Calculated properties

DFT-PBE gives a neutral O vacancy (V_{O}) (next to 1 La, 2 Lu and 1 Y) in monoclinic La2LuYO6 in Pm (30-atom cell, μ_i = μ_i(pure element)) (remark: doubtful: it includes the strain energy of another functional's geometry) an E_form of 6.30 eV.
PET-MAD-S 1.6 (machine-learned potential) predicts that a neutral Ag-on-As antisite defect (Ag_{As}) in rhombohedral SrAg4AsSb in R3m (28-atom cell, μ_i = μ_i(pure element)) has an E_form of 1.23 eV.
DFT (LDA) predicts that a neutral F vacancy (V_{F}) in trigonal Li3FeF6 in P-31m (30-atom cell, μ_i = μ_i(pure element)) (remark: doubtful) has an E_form of 3.66 eV.
DFT-PBE predicts that a neutral Sn-on-Cd antisite defect (Sn_{Cd}) in monoclinic CdSnO3 in C2/m (30-atom cell, μ_i = μ_i(pure element)) has an E_form of -0.09 eV.
PET-OMAD-S (machine-learned potential) gives a neutral Ta-on-Ti antisite in TiSiTaC3 in Imm2 (30-atom cell, from the pure elements) an E_form of 0.59 eV.
rSCAN gives a neutral Ti-on-Hf antisite defect (Ti_{Hf}) in rhombohedral HfTiC2 in R-3m (28-atom cell, μ_i = μ_i(pure element)) (remark: doubtful: it includes the strain energy of another functional's geometry) an E_form of 0.41 eV.
DFT (r2SCAN) predicts that a neutral Ni-on-B antisite defect (Ni_{B}) (site 3 of 4) in monoclinic FeCoNi2B4 in Pm (32-atom cell, μ_i = μ_i(pure element)) has an E_form of 2.88 eV.
RPBE predicts that a neutral In-on-Ga antisite defect (In_{Ga}) (site 3 of 4) in rhombohedral InGa4N5 in R3m (30-atom cell, μ_i = μ_i(pure element)) (remark: doubtful: it includes the strain energy of another functional's geometry) has an E_form of 1.57 eV.